Crystal; Symmetry; System; Functional; Remark; Result
wurtzite gallium nitride; P63mc, No. 186; interstitial platinum, q = +2; r2SCAN; -; "average net Bader charge of 2 nitrogen atoms at a distance of 3.1 Å from the defect centre -1.59 e; average net Bader charge of 2 nitrogen atoms at a distance of 3.3 Å from the defect centre -1.58 e; Bader atomic charge at a single N site (distance to defect centre: 3.4 Å) -1.60 e; Bader atomic charge at a single Ga site (distance to defect centre: 3.5 Å) 1.63 e; Bader atomic charge at a single N site (distance to defect centre: 3.6 Å) -1.58 e; Bader atomic charge at a single Ga site (distance to defect centre: 4.1 Å) 1.61 e"
w-aluminum nitride; -; aluminum–nitrogen divacancy, q = 0; r2SCAN; -; "average net Bader charge of 2 nitrogen atoms at a distance of 2.5 Å from the defect centre -2.32 e; Bader atomic charge at a single N site (distance to defect centre: 2.6 Å) -2.32 e; average net Bader charge of 2 aluminum atoms at a distance of 2.7 Å from the defect centre 2.32 e; Bader atomic charge at a single Al site (distance to defect centre: 2.9 Å) 2.40 e; Bader atomic charge at a single Al site (distance to defect centre: 3.0 Å) 2.36 e; average net Bader charge of 2 aluminum atoms at a distance of 3.2 Å from the defect centre 2.40 e"
amorphous HfO2 with a surface OH density of 6.7 nm⁻²; -; "N atom (bonded to 2 C and Sn; one of 2 alike) of intact adsorbed Sn(NMe2)4, adsorbed at an areal density of 0.84/nm²"; r2SCAN on r2SCAN+rVV10 geometries; "one small patch, and a learned potential made the glass; at best metastable, as a reacted form is lower; a bond of the surface opens"; "Bader effective charge of nitrogen in the ground state -1.31 e; q_Bader(N) with the core hole (hole charge included) -1.20 e; number of electrons gained by the adsorbate on core-hole formation from Bader analysis, which overestimates the charge transfer 0.12; range (max − min) of N 1s shifts over like atoms in the initial-state approximation 0.10 eV"
α-quartz SiO2(0001) with a geminal silanol density of 9.7 nm⁻²; -; "N atom (in C12H33HfN4; bonded to 2 C and Hf; one of 3 alike) of reacted Hf(NEtMe)4 (turned into C12H33HfN4 (with H from the slab, on O)), adsorbed at an areal density of 0.70/nm²"; r2SCAN on r2SCAN+rVV10 geometries; other products may be lower; "Bader effective charge of nitrogen in the ground state -1.29 e; q_Bader(N) with the core hole (hole charge included) -1.20 e; number of electrons gained by the adsorbate on core-hole formation from Bader analysis, which overestimates the charge transfer 0.08; range (max − min) of N 1s shifts over like atoms in the initial-state approximation 0.32 eV"
bare (001) surface of C54-TiSi2; -; N atom (bonded to 2 Si and 2 Ti of the surface) of reacted NO (split into N (on Si and Ti) and O (on Si and Ti)), adsorbed at an areal density of 0.64/nm²; r2SCAN on r2SCAN+rVV10 geometries; "the thin slab distorts; the surface is metastable, as it has a lower form; other products may be lower"; "Bader effective charge of nitrogen in the ground state -2.12 e; q_Bader(N) with the core hole (hole charge included) -1.67 e; number of electrons gained by the adsorbate on core-hole formation from Bader analysis, which overestimates the charge transfer 0.56"
zincblende boron nitride; -; boron self-interstitial, charge +3, atom: N with 5 B at 1.52 to 1.72 Å, 1.5 Å from the defect; r2SCAN; -; "ground-state partial charge on nitrogen from Bader analysis -2.23 e; N Bader charge variation ΔQ with respect to the perfect lattice -0.04 e"
β-Si3N4(0001) with 6.0 NH2 and 6.0 NH per nm²; -; "surface N atom (bonded to 2 H and Si, and to Al of the adsorbate; donating an H bond to N; level with the adsorbate-free surface's top heavy atom; one of 2 alike) beside the adsorbed product of the step N-AlMe2* + NH3 → N-AlMe(NH2)* + CH4 (earlier: AlMe3 monomer binds at N-H and loses Me as CH4), coverage 0.67 per nm²"; r2SCAN on r2SCAN+rVV10 geometries; the product may have lower forms; "Bader effective charge of nitrogen in the ground state -1.67 e; q_Bader(N) with the core hole (hole charge included) -1.46 e; range (max − min) of N 1s shifts over like atoms in the initial-state approximation 0.19 eV"
hydroxylated m-ZrO2(-111) slab with 4.5 bridge-bonded OH per nm² of surface; -; "N atom (in C12H33HfN4; bonded to 2 C and Hf, and to Zr of the surface) of reacted Hf(NEtMe)4 (turned into C12H33HfN4 (with H from the slab, on O and Zr)), adsorbed at an areal density of 0.75/nm²"; r2SCAN on r2SCAN+rVV10 geometries; other products may be lower; "Bader effective charge of nitrogen in the ground state -1.29 e; q_Bader(N) with the core hole (hole charge included) -1.21 e; number of electrons gained by the adsorbate on core-hole formation from Bader analysis, which overestimates the charge transfer 0.21"
pristine iridium (111) substrate; -; "N atom (in C6H18N3Si; bonded to 2 C and Si, and to Ir of the surface; one of 2 alike) of reacted SiH(NMe2)3 (split into C6H18N3Si (on Ir) and H (on Ir)), adsorbed at an areal density of 0.98/nm²"; r2SCAN on r2SCAN+rVV10 geometries; other products may be lower; "Bader effective charge of nitrogen in the ground state -1.36 e; q_Bader(N) with the core hole (hole charge included) -1.27 e; number of electrons gained by the adsorbate on core-hole formation from Bader analysis, which overestimates the charge transfer 0.70; range (max − min) of N 1s shifts over like atoms in the initial-state approximation 0.05 eV"
alpha-Al2O3; R-3c; N on O's site next to a vacancy of O, charge +3, atom: N with 1 O at 1.56 Å and 2 Al at 1.80 Å, part of the defect; r2SCAN; -; ground-state partial charge on nitrogen from Bader analysis -1.32 e
pristine CoSi2(111) terminated by a complete Si–Co–Si triple layer; -; N atom (bonded to 2 C and Ta, and to Si of the surface) of intact adsorbed Ta(NMe2)5, adsorbed at an areal density of 0.91/nm²; r2SCAN on r2SCAN+rVV10 geometries; at best metastable, as a reacted form is lower; "Bader effective charge of nitrogen in the ground state -1.43 e; q_Bader(N) with the core hole (hole charge included) -1.29 e; number of electrons gained by the adsorbate on core-hole formation from Bader analysis, which overestimates the charge transfer 0.42"
pristine NiSi(010) in the Pnma setting with b as the smallest lattice parameter; -; N atom (bonded to N, and to Ni of the surface) of intact adsorbed N2, adsorbed at an areal density of 0.89/nm²; r2SCAN on r2SCAN+rVV10 geometries; "the thin slab distorts; the surface is metastable, as it has a lower form"; "Bader effective charge of nitrogen in the ground state -0.34 e; q_Bader(N) with the core hole (hole charge included) -0.81 e; number of electrons gained by the adsorbate on core-hole formation from Bader analysis, which overestimates the charge transfer 0.94"
pristine tungsten (110) substrate; -; "N atom (in C8H22MoN4; bonded to 2 C and Mo) of reacted Mo(NMe2)4 (split into C8H22MoN4 (on W) and 2 × H (on W)), adsorbed at an areal density of 0.88/nm²"; r2SCAN on r2SCAN+rVV10 geometries; "other products may be lower; a charge-transfer final state, so the main line may lie higher"; "q_Bader(N) with the core hole (hole charge included) -1.16 e; number of electrons gained by the adsorbate on core-hole formation from Bader analysis, which overestimates the charge transfer 0.94"
4H-SiC(0001) surface with one OH bonded to each topmost Si atom; -; "N atom (in C8H26N4Zr; bonded to H, 2 C and Zr; donating an H bond to O; one of 2 alike) of reacted Zr(NMe2)4 (turned into C8H26N4Zr (with H2 from the slab, on O)), adsorbed at an areal density of 1.02/nm²"; r2SCAN on r2SCAN+rVV10 geometries; "an idealized termination; other products may be lower"; "Bader effective charge of nitrogen in the ground state -1.24 e; q_Bader(N) with the core hole (hole charge included) -1.23 e; number of electrons gained by the adsorbate on core-hole formation from Bader analysis, which overestimates the charge transfer 0.13; range (max − min) of N 1s shifts over like atoms in the initial-state approximation 0.24 eV"
dimerized Si(100) (2×1) with a monolayer of Cl, one on each dimer atom; -; "N atom (in C8H24N4Zr; bonded to 2 C and Zr; one of 3 alike) of reacted Zr(NMe2)4 (split into C6H18ClN3Zr (with Cl from the slab, with no bond to the surface) and C2H6N (on Si)), adsorbed at an areal density of 0.85/nm²"; r2SCAN on r2SCAN+rVV10 geometries; other products may be lower; "Bader effective charge of nitrogen in the ground state -1.30 e; q_Bader(N) with the core hole (hole charge included) -1.21 e; number of electrons gained by the adsorbate on core-hole formation from Bader analysis, which overestimates the charge transfer 0.16; range (max − min) of N 1s shifts over like atoms in the initial-state approximation 0.35 eV"
Mo(110)-(2×1) with 0.5 ML of O in threefold hollow sites; -; N atom (bonded to 2 C and Hf) of intact adsorbed HfCp(NMe2)3, adsorbed at an areal density of 0.89/nm²; r2SCAN on r2SCAN+rVV10 geometries; "at best metastable, as a reacted form is lower; the hole is probably overscreened in this small cell"; "q_Bader(N) with the core hole (hole charge included) -1.19 e; number of electrons gained by the adsorbate on core-hole formation from Bader analysis, which overestimates the charge transfer 0.46"
hydroxylated hexagonal La2O3(0001), with 10.0 OH per nm²; -; "N atom (in C6H16HfN2; bonded to 2 C and Hf; one of 2 alike) of the adsorbed product of the step O-H* + O-Hf(NEtMe)3* → (O)2Hf(NEtMe)2* + HNEtMe (earlier: Hf(NEtMe)4 binds at O-H and loses NEtMe as HNEtMe), coverage 0.83 per nm²"; r2SCAN on r2SCAN+rVV10 geometries; "one of several forms of this termination; the surface is metastable, as it has a lower form; the product may have lower forms"; Bader effective charge of nitrogen in the ground state -1.29 e
Ru(0001) surface with a monolayer of hydrogen adsorbed at fcc hollow sites; -; "N atom (in C8H25N4Ti, which has no bond to the surface; bonded to H, 2 C and Ti) of reacted Ti(NMe2)4 (turned into C8H25N4Ti (with H from the slab, with no bond to the surface)), adsorbed at an areal density of 0.99/nm²"; r2SCAN on r2SCAN+rVV10 geometries; "other products may be lower; the hole is probably overscreened in this small cell; a charge-transfer final state, so the main line may lie higher"; "q_Bader(N) with the core hole (hole charge included) -1.23 e; number of electrons gained by the adsorbate on core-hole formation from Bader analysis, which overestimates the charge transfer 0.60"
B4 zinc oxide; -; interstitial nitrogen, charge +3, atom: N with 2 O at 1.28 Å, part of the defect; r2SCAN; metastable, as the same atoms form a lower defect; ground-state partial charge on nitrogen from Bader analysis 0.51 e
bare TiN(100) surface; -; "surface N atom (bonded to 5 Ti, and to Hf of the adsorbate; level with the adsorbate-free surface's top heavy atom) beside intact adsorbed HfF4, adsorbed at an areal density of 0.86/nm²"; r2SCAN on r2SCAN+rVV10 geometries; -; "Bader effective charge of nitrogen in the ground state -1.77 e; q_Bader(N) with the core hole (hole charge included) -1.48 e"
Rh (rhodium); Fm-3m, No. 225; (111) cleavage through a layer of interstitial N, 4.0 N atoms/nm² (1 per 4 primitive in-plane cells), charge-neutral supercell, cleavage plane between atomic layers 2.19 Å apart, N in the crystal prior to cleavage; r2SCAN; -; "q_Bader(N) -0.90 e; minimum N-Rh distance 2.005 angstrom; dilation normal to the plane of the sheet 0.24 angstrom"
bare Cu(111); -; N atom (bonded to 2 H and N, and to Cu of the surface) of intact adsorbed MeNHNH2, coverage 1.14 per nm²; r2SCAN on r2SCAN+rVV10 geometries; -; "Bader effective charge of nitrogen in the ground state -0.81 e; q_Bader(N) with the core hole (hole charge included) -0.98 e; number of electrons gained by the adsorbate on core-hole formation from Bader analysis, which overestimates the charge transfer 0.54"
added nitrogen atom in amorphous TaN; -; in one cell, at the most stable site, with nearby atoms Ta 2.14, Ta 2.18, Ta 2.18, Ta 2.21, Ta 2.22, Ta 2.39 Å away; r2SCAN; a learned potential made the glass; "partial charge on nitrogen from Bader analysis -1.74 e; estimated partial volume per N atom 4.9 Å³; largest displacement of any host atom (here N) 0.19 angstrom"
NiAl; Pm-3m; N migration by the interstitial mechanism, at the highest saddle for diffusion in three dimensions, N next to 2 Al and 2 Ni; r2SCAN; -; "q_Bader(N) -1.85 e; N Bader volume 11.1 Å³"
amorphous HfO2 layer between (001)-oriented TiN electrodes with an additional 5.2 oxygen atoms per square nanometre; -; "N atom (bonded to 5 Ti at 2.08 to 2.13 Å; 3.2 Å from the defect's centre; in the electrode's outer plane) at Cl on O's site (2.3 Å into the amorphous HfO2 from the electrode's outer plane) in a stack"; r2SCAN; "one small model of the interface; the stack has a lower, rebuilt form"; Bader atomic charge QB(N) in the electronic ground state -1.70 e